First-principles data

With r2SCAN+D3(BJ), we obtain for the point defect Mo_W (site 1 of 3) in TaW3S5Se3 (space group P3m1) (site fraction 1/9) a mean density of states in a window of roughly ±0.4 eV centred on EF of 0.182 states/eV per atom.
Calculations on NbPdCu4 (space group F-43m) with WC yield a mean density of states in a window of roughly ±0.4 eV centred on EF of 0.538 states/eV per atom.
Calculations on the point defect Mn_V in paramontroseite vanadium dioxide (space group Pnma) (25% Mn-doped) with DFT (PBEsol) yield a mean density of states in a window of roughly ±0.4 eV centred on EF of 0.544 states/eV per atom, a spin polarisation near the Fermi level of 32.07 %, a net spin magnetisation per cell of 5.836 μ_B and a largest on-site spin moment of 2.572 μ_B.
Calculations on the point defect Zr_Sc in Sc2AgSi2 (space group P4/mbm) (site fraction 1/12) with DFT (PBEsol) yield a mean density of states in a window of roughly ±0.4 eV centred on EF of 0.470 states/eV per atom.
Calculations on HfZr2Cu (space group P4/mmm) with r2SCAN meta-GGA yield a mean density of states in a window of roughly ±0.4 eV centred on EF of 0.849 states/eV per atom.
Calculations on the point defect Ni_Co in Fe2CoPt3 (space group P4/mmm) (25% Ni-doped) with r2SCAN+rVV10 yield a mean density of states in a window of roughly ±0.4 eV centred on EF of 0.679 states/eV per atom, a spin polarisation near the Fermi level of -56.46 %, a net spin magnetisation per cell of 37.1 μ_B and a largest on-site spin moment of 3.292 μ_B.
With DFT (PBEsol), we obtain for the point defect As_Ga in MnGaGe (space group P4/nmm) (site fraction 1/8) a mean density of states in a window of roughly ±0.4 eV centred on EF of 0.609 states/eV per atom, a spin polarisation near the Fermi level of -45.15 %, a net spin magnetisation per cell of 10.56 μ_B and a largest on-site spin moment of 1.634 μ_B.
With DFT (PBEsol), we obtain for S substituting for P in BaPdP (space group P213) (1 in 16) a mean density of states in a window of roughly ±0.4 eV centred on EF of 0.417 states/eV per atom.